compound & space group & system & theory & average volume per atom [Å³ per atom] \\
\hline
PbY$_{3}$C & Pm-3m, no. 221 & - & PET-MAD-S 1.6 (machine-learned potential) & 23.7 \\
Zn$_{2}$PtGe & P6$_{3}$/mmc, no. 194 & +1.5% isotropic strain within the (0001) plane & r²SCAN & 16.3 \\
YCa$_{3}$NP$_{2}$ & Immm, no. 71 & +1.5% axial strain in the [001] direction & r²SCAN & 22.5 \\
Bi$_{2}$GeN & P6$_{3}$/mmc, no. 194 & - & MACE-MPA-0 (machine-learned potential) & 22.1 \\